DFT results

amorphous In-Zn-O with In:Zn = 1:5, O atom (neighbours Zn at 1.92 Å (which has 4 O), Zn at 1.99 Å (5 O), Zn at 2.09 Å (5 O), Zn at 2.12 Å (5 O)), undefected host, quenched structure no. 1, broadening width 1 eV, energies corrected to reproduce the experimental peak in ZnO / r²SCAN with a full core hole (remark: not checked against measurements; a learned potential made the glass) / peak absorption cross section at the oxygen K edge (1st peak out of 2) 1.21 Mb / maximum cross-section σ_max of O K-edge absorption peak 2 of 2 0.39 Mb
gallium monoarsenide (F-43m, #216), Sb_As at the perfect screw dislocation, Burgers vector 1/2⟨110⟩, line along ⟨110⟩, core structure: glide set, reconstructed with a double period, one defect per 16.0 Å of line / r2SCAN / dNN(Sb), bulk, q = 0 2.59 Å / Lowdin charge of Sb, bulk defect in charge state 0 0.22 e / defect-induced volume change upon relaxation in the bulk, charge 0 11.3 Å^3